Computed values

hexagonal Zr6Ga2Al (P-62m) by PET-OMAD-S (machine-learned potential) → E_f -0.39 eV/atom
Zr3Ti2Ag (P4/mmm) by vdW-DF2 (remark: doubtful: it includes the strain energy of another functional's geometry) → E_f 0.01 eV/atom
rhombohedral Pd3AuSb8 (R-3) by LDA (remark: doubtful: it includes the strain energy of another functional's geometry) → E_f -0.31 eV/atom
monoclinic Bi2YInO6 (Pc) by r2SCAN-L (remark: doubtful: it includes the strain energy of another functional's geometry) → E_f -2.03 eV/atom